According to ωB97M-V/SMD//B3LYP-D4 with no outer waters, aqueous [Zr(C6H5O3)(OH)3(H2O)] (distorted octahedral, singlet, ligand bound by 1 carbonyl O and 1 phenolic O; ligand, in any protonation state: maltolate) has a Wiberg bond order from Zr to the ligand's phenolic O of 0.53, a Wiberg bond order from Zr to the ligand's carbonyl O of 0.36, a lowest Wiberg bond order from Zr to hydroxide of 0.81, a highest Wiberg bond order from Zr to hydroxide of 0.85 and a Wiberg bond order from Zr to water of 0.25.